Calculated properties

α-cristobalite SiO₂(101) surface with a coverage of 4.9 F/nm², etch step (*O)3SiF + HF(g) + NH3(g) → (*O)2SiF2 + *OH + NH3(g) (HF breaking the Si-O back bond, with NH3 as the proton's relay), A_cell = 1.63 nm²; HSE06-D3(BJ)//r2SCAN+rVV10 with a ωB97M-V cluster correction (remark: not checked against measurements); energy of co-adsorption of both molecules prior to reaction (exothermic negative): -0.96 eV; ΔE (separated reactants → separated products): -0.30 eV; ΔE (separated reactants → adsorbed products): -0.68 eV; desorption energy E_des of the volatile product: 0.38 eV
(0001)-oriented β-Si₃N₄ covered by NH₂ and NH species at respective areal densities of 6.0 and 6.0 per nm², etch step (*N)2(*NH)Si(CH3) + HF(g) + H2O(g) → (*N)2SiF(CH3)···*NH2 + H2O(g) (HF adding across the Si-N back bond (to *NH), with H2O as the proton's relay), A_cell = 1.50 nm²; HSE06-D3(BJ)//r2SCAN+rVV10 with a ωB97M-V cluster correction (remark: not checked against measurements; a proton is already shared or passed in the adsorbed state); energy of co-adsorption of both molecules prior to reaction (exothermic negative): -1.20 eV